DFT results

near-interface C_Si in SiO2/4H-SiC (polar faces), SiO2/4H-SiC interface #1 (Si-face, (0001)), 1.3 Å on the amorphous SiO2 side, bonded to 4 O; r2SCAN meta-GGA (remark: one site in one model; shallow levels aren't counted); thermodynamically stable charge state over the entire 4H-SiC band gap: 0.00 e